DFT results

Task: estimate the LDA result for CaMg<sub>2</sub>Te<sub>3</sub> (space group No. 63) (remark: doubtful: it includes the strain energy of another functional's geometry).
Answer: ΔH<sub>f</sub> -1.01 eV atom⁻¹

Task: estimate the rVV10 result for 3R-tantalum disulfide (-1% biaxial strain in the (0001) plane).
Answer: DOS within ~0.2 eV of E<sub>F</sub> 0.794 states/eV per atom, average v<sub>F</sub> 2.546 10⁵ m/s, strain energy 3.158 meV per atom and half-trace of the in-plane stress tensor (compression negative) -2.587 GPa

Q: What does PET-OMAD-S (machine-learned potential) give for Sr6ZrSe8 (space group Fm-3m)?
A: The ΔH<sub>f</sub> is -1.92 eV atom⁻¹.

Task: estimate the HSE06 result for AlAsGa<sub>3</sub>Sb<sub>3</sub> (space group No. 25) (-1.2% biaxial strain in the (100) plane).
Answer: volume 26.9 Å³/atom

Q: What does PET-OMAD-S (machine-learned potential) give for Ga<sub>2</sub>LaRh<sub>3</sub> (space group No. 191)?
A: The ΔH<sub>f</sub> is -0.80 eV atom⁻¹.

Task: estimate the PBEsol result for Ag<sub>9</sub>Cu (space group No. 123).
Answer: C33 147.8 GPa, C44 58.10 GPa, ν<sub>VRH</sub> 0.360, longitudinal wave velocity of the polycrystalline aggregate 4.036 km/s, aggregate shear-wave velocity V<sub>S</sub> 1.890 km/s and elastic Debye temperature θ<sub>D</sub> 250.8 K

Q: What does PET-OMAD-S (machine-learned potential) give for Cd<sub>3</sub>Se<sub>4</sub>Sn (space group No. 121)?
A: The lowest optical phonon frequency at Γ (imaginary shown as negative) is 34.24 cm^-1.

Q: What does PET-OMat-S (machine-learned potential) give for ScSeH (space group P-6m2) (remark: without LO-TO splitting)?
A: The highest-frequency Γ mode without LO–TO splitting is 1017 cm^-1.

Q: What does HISS give for CrF<sub>6</sub>Zn (space group No. 148) (-2.4% uniaxial strain along [0001]) (remark: without LO-TO splitting)?
A: The highest-frequency Γ mode without LO–TO splitting is 700 cm^-1.

Task: estimate the vdW-DF3-opt1 result for As<sub>4</sub>BaGe<sub>4</sub>Sr (space group No. 10) (remark: without LO-TO splitting).
Answer: highest-frequency Γ mode without LO–TO splitting 211 cm^-1

Task: estimate the r2SCAN result for Mg2CdZnO4 (space group R3m) (remark: doubtful).
Answer: phonon thermal conductivity along the c-axis at 300 K 3.724 W m⁻¹ K⁻¹

Task: estimate the PBEsol result for Al<sub>2</sub>CoPt (space group No. 26).
Answer: volume 13.5 Å³/atom